| Compound | System | Theory | Remark | Length of the shortest hafnium–chlorine bond [angstrom] | Distance from Hf to its farthest bonded Cl neighbor [angstrom] | Distance from adsorbate Hf to the bonded surface O atom [angstrom] | Perpendicular height above the outermost heavy atom of the adsorbate-free substrate [angstrom] |
|---|---|---|---|---|---|---|---|
| hydroxyl-terminated wurtzite ZnO(0001) with bridging OH at a surface density of 5.6 nm⁻² | Hf atom (bonded to 4 Cl, and to O of the surface) of intact adsorbed HfCl4, at a coverage of 0.92/nm² | r²SCAN+rVV10 | the slab has an unscreened polarization field; a bond of the surface opens | 2.33 | 2.55 | 1.84 | 1.6 |